1. SiC2 (silicon dicarbide) [P-3m1, no. 164]: MEAM (force field) mean atomic volume 8.3 Å³/atom
2. GaSbP6 [R3m, no. 160]: PET-OMAD-S (machine-learned potential) mean atomic volume 18.8 Å³/atom
3. SrCa [P4/mmm], (110) surface, 11.5 Å film: AM05 work function 2.47 eV
4. FeMo2 [P-3m1, no. 164], (11-20) face, 10.9 Å thin film: DFT-PBEsol work function 4.74 eV
5. Ta2O5 (tantala), (010) thin film, around 13 Å in thickness: DFT-PBEsol E_vac − E_CBM 4.70 eV
6. CoAu3Cu2Sn6 [P-3m1, no. 164], (10-10) face, 3.6 Å thin film: DFT-PBEsol mean NN distance 2.624 Å, vertical distance between the film's topmost and bottommost nuclei 2.389 Å, minimum nearest-neighbour distance 2.525 Å
7. 3R-tantalum(IV) sulfide: DFT (LDA) density of states within about 0.2 eV of the Fermi energy 0.744 states/eV per atom, average Fermi velocity 2.777 10⁵ m/s
8. Ni2SiO4 (nickel(II) orthosilicate) [Fd-3m, no. 227], Sn at the Si position, 1/4 substitution: DFT (LDA) (remark: doubtful: it includes the strain energy of another functional's geometry) substitutional energy 4.08 eV
9. fluorite-type AuGa2, (111) face, 7.0 Å thin film: PBEsol+D3 (remark: doubtful: it includes the strain energy of another functional's geometry) surface energy σ 1.09 J/m^2
10. ordered Sc0.75In0.25N [C2/m, no. 12], (010) face, 6.4 Å thin film: DFT-PBE (remark: doubtful: it includes the strain energy of another functional's geometry) surface energy σ 2.16 J/m^2
11. MoSe2 (molybdenum diselenide), free-standing 2D crystal: DFT-PBE ionization potential 5.32 eV
12. Si2As2O [Cmc21]: DFT-PBEsol mean atomic volume 19.7 Å³/atom